Computed values

We ran SevenNet-l3i5 (machine-learned potential) on monoclinic Al2Si2SO5 (space group Cm, monoclinic) and found that its bulk elastic modulus is 102 GPa.
When orthorhombic FeNa2Br4 (space group Cmmm, orthorhombic) is calculated with MACE-MPA-0 (machine-learned potential), the bulk elastic modulus is 18 GPa.
We ran r2SCAN on orthorhombic Li2KSb (space group Pmmn, orthorhombic) and found that its bulk elastic modulus is 18 GPa.
When W6Si3C2N (space group P2) is calculated with r2SCAN, the bulk elastic modulus is 266 GPa.
We ran PBEsol on monoclinic Ru3Cu2O8 (space group C2/m, monoclinic) (remark: doubtful) and found that its bulk elastic modulus is 153 GPa.
When RuNi4Al5 (space group C2/m) is calculated with SevenNet-l3i5 (machine-learned potential), the bulk elastic modulus is 173 GPa.
When tetragonal ZnPt5Ta4 (space group P4/mmm, tetragonal) is calculated with PET-OMat-S (machine-learned potential), the bulk elastic modulus is 216 GPa.
When monoclinic NiCo3B4 (space group Pm, monoclinic) is calculated with PET-OMat-S (machine-learned potential), the bulk elastic modulus is 284 GPa.
We ran PET-OMat-S+D3(BJ) (machine-learned potential) on trigonal ordered In0.625Ga0.375Se0.625S0.375 (space group P3m1, trigonal) and found that its bulk elastic modulus is 29 GPa.
When monoclinic ZrMgLi2Se2S2 (space group P2/m, monoclinic) is calculated with r2SCAN, the bulk elastic modulus is 52 GPa.
When rhombohedral VCu3STe3 (space group R3m, rhombohedral) is calculated with HSE06, the bulk elastic modulus is 31 GPa.
When rhombohedral PbLiNaGeCl6 (space group R3, rhombohedral) is calculated with r2SCAN, the bulk elastic modulus is 12 GPa.
Measurements on GaAgS2 (I-42d) find a bulk modulus of 66.8 GPa. When tetragonal GaAgS2 is calculated with LDA, the bulk elastic modulus is 79 GPa.
We ran PET-OMat-S (machine-learned potential) on Mn2FeSn (space group Cmcm) and found that its bulk elastic modulus is 70 GPa.
When LiAl3In2S4Se4 (space group P-4) is calculated with PET-OMAD-S (machine-learned potential), the bulk elastic modulus is 30 GPa.
When hexagonal In2Rh4LaCa (space group P-6m2, hexagonal) is calculated with PET-OMAD-S (machine-learned potential), the bulk elastic modulus is 79 GPa.
We ran PBEsol on hexagonal SnNiLa3 (space group P63/mmc, hexagonal) and found that its bulk elastic modulus is 48 GPa.
When hexagonal Y2PTe (space group P63/mmc, hexagonal) is calculated with PBEsol, the bulk elastic modulus is 80 GPa.
When hexagonal Ga2Ti6As (space group P-62m, hexagonal) is calculated with MACE-MPA-0 (machine-learned potential), the bulk elastic modulus is 128 GPa.
When hexagonal AgPdZr (space group P63/mmc, hexagonal) is calculated with EAM (force field), the bulk elastic modulus is 144 GPa.
When tetragonal BiSn2Ga (space group I-42d, tetragonal) is calculated with MACE-MPA-0 (machine-learned potential), the bulk elastic modulus is 37 GPa.
When monoclinic Ni4YLa3O10 (space group Pm, monoclinic) is calculated with HSE06, the bulk elastic modulus is 143 GPa.
When orthorhombic Ni6Au3Pd2Mn (space group Pmm2, orthorhombic) is calculated with MACE-MPA-0 (machine-learned potential), the bulk elastic modulus is 156 GPa.
When triclinic ordered Si0.25Ge0.75SSe (space group P1, triclinic) is calculated with SevenNet-l3i5+D3(BJ) (machine-learned potential), the bulk elastic modulus is 16 GPa.